Computed values

[DFT (r2SCAN)] α-GeTe [R3m], Sn substituting for Ge, 1 in 27 (remark: doubtful: the k-mesh, or the interpolation on it, may be too coarse): unit-cell parameter c = 11.22 Å, mean dopant-site bond length (CN = 6) = 3.154 Å
[HSEsol+SOC] tetragonal Ti₂NbRh₃(110) surface [P4/mmm], thickness t = 4.1 Å (remark: doubtful: it includes the strain energy of another functional's geometry): surface energy per unit area = 2.3 J/m^2
[BLYP] cubic Sr₂TiAlO₆ [Fm3̄m], Y(Sr) defect, 1/8 substitution (remark: doubtful: it includes the strain energy of another functional's geometry): ΔE_sub = -2.3 eV
[hybrid DFT (HSE06)] rutile TiO₂, Sn(Ti) defect, 1/8 substitution: length of lattice vector a = 4.605 Å, unit-cell parameter c = 2.975 Å, mean dopant-site bond length (CN = 6) = 2.040 Å, per-atom volume change ΔV/V0 = 2.111 %
[DFT (r2SCAN)] monoclinic BiIn₃Te₆ [P2₁/m], 2D sheet, 1 layer thick: electron affinity = 4.2 eV
[hybrid DFT (HSE06)] Ca2Ru2O7 [I41/amd], Cl substituting for O (next to 4 Ca), 1 in 28: ΔE_sub = 0.1 eV
[DFT (PBEsol)] Ga6Al2N7P [P3m1], neutral Ga vacancy (site 4 of 6), 48-atom cell, from the pure elements (remark: doubtful: a reported test of magnetic order or of stability may not show what is said of it): defect formation energy = 4.4 eV
[DFT (r2SCAN)] Sc2Mn3Cd4 [Fmmm]: net magnetization = 1.2 μ_B/atom